Computed values

C₄H₁₀N₂O₄ (space group #56), under biaxial strain of +2% in the (010) plane, other dimensions fixed
functional: r2SCAN+D3(BJ)
mean nearest-neighbour distance: 1.119 Å
shortest O nearest-neighbour distance: 1.247 Å
maximum distance from O to its first-shell neighbors: 1.266 Å

ordered Cd₀.₂Hg₀.₈Se₀.₆S₀.₂Te₀.₂ (space group #20), (010) biaxial strain, ε = +2%
functional: r2SCAN
strain energy: 2.688 meV per atom
half-trace of the in-plane stress tensor (compression negative): 0.685 GPa

CoLu (space group #221)
functional: r2SCAN
V/N: 17.5 Å^3/atom

Rb3PoF (space group Pm-3m)
functional: r2SCAN
bulk modulus: 19 GPa

TaCa₂O₃ (space group #71), at a pressure of 12 GPa
functional: r2SCAN
near-Fermi-level density of states (DOS, window half-width ≈ 0.2 eV): 0.355 states/eV per atom

Zr₃Se (space group #63), +3% [010] uniaxial strain
functional: r2SCAN
calculated band gap: 0.00 eV

Cr2Co3Ir3 (space group Fmmm)
functional: r2SCAN
remark: doubtful
calculated band gap: 0.00 eV

AlPt₄Mg₃ (space group #139)
functional: PET-MAD-S 1.6 (machine-learned potential)
V/N: 15.2 Å^3/atom

C₁₀H₁₂Br₂CuN₄O₂ (space group #2)
functional: PET-OMat-S+D3(BJ) (machine-learned potential)
lowest optical-branch frequency at the BZ center (negative for an imaginary mode): 11.89 cm-1

rutile WO2 (space group P42/mnm), at 3 GPa
functional: SCAN
near-Fermi-level density of states (DOS, window half-width ≈ 0.2 eV): 0.275 states/eV per atom

Fe₅Hf (space group #216), (001) biaxial strain, ε = -2%
functional: PBEsol
near-Fermi-level density of states (DOS, window half-width ≈ 0.2 eV): 0.960 states/eV per atom
spin polarization near the Fermi level: -23.17 %
maximum site-projected spin moment: 2.737 μB
MCA energy (positive for easy-axis anisotropy): 0.011 meV per atom
MAE per unit volume (positive for easy-axis anisotropy): 0.141 MJ/m³
orbital contribution to the magnetic moment of the most magnetic element: 0.055 μB

ZrIn₂Cl₆ (space group #148)
functional: DSH
calculated band gap: 4.25 eV

TaTiO₄ (space group #119)
functional: SevenNet-l3i5 (machine-learned potential)
V/N: 12.6 Å^3/atom

C₄H₄I₂ (space group #2)
functional: r2SCAN+D3(BJ)
ΔE_f: 0.05 eV atom⁻¹

SnLaO (space group #129)
functional: MACE-MPA-0 (machine-learned potential)
stiffness matrix element C44: 7.70 GPa
Poisson's ratio (Hill): 0.362
aggregate compressional wave velocity V_P: 3.705 km/s
shear sound speed (polycrystalline): 1.722 km/s
θ_D^el: 202.8 K

Co₄MoHf₅ (space group #123), +3% shear deformation between [100] and [001]
functional: r2SCAN+rVV10
net magnetic moment μ: 0.34 μB/atom

Ga₂RuNiZr₈ (space group #89)
functional: PBEsol
V/N: 19.2 Å^3/atom

SnNbZrS₆ (space group #163)
functional: r2SCAN+D3(BJ)
near-Fermi-level density of states (DOS, window half-width ≈ 0.4 eV): 0.245 states/eV per atom

BaCu2S2 (space group I4/mmm)
functional: vdW-DF-cx
lowest optical-branch frequency at the BZ center (negative for an imaginary mode): 84.20 cm-1

Sc₂Si₄O₁₁ (space group #2), -1.6% [100] uniaxial strain
functional: rev-vdW-DF2
electron band mass: 1.25 m₀

GaNi₂BiO₆ (space group #146), (11-20) biaxial strain, ε = -1.2%
functional: PBEsol
near-Fermi-level density of states (DOS, window half-width ≈ 0.2 eV): 0.335 states/eV per atom
spin polarization near the Fermi level: -30.00 %
maximum site-projected spin moment: 1.143 μB
strain energy: 2.230 meV per atom
half-trace of the in-plane stress tensor (compression negative): -2.794 GPa

Hf3TiCr2Si4 (space group Amm2), +2% uniaxial strain along [100], other dimensions held
functional: PBEsol
calculated band gap: 0.00 eV

wurtzite ZnTe (space group P63mc), +3% biaxial strain in the (11-20) plane
functional: Stillinger-Weber (force field)
strain energy: 12.85 meV per atom
half-trace of the in-plane stress tensor (compression negative): 2.434 GPa

Pd5Mn2Sb (space group I4/mmm)
functional: r2SCAN
remark: not the ground state
net magnetic moment μ: 1.13 μB/atom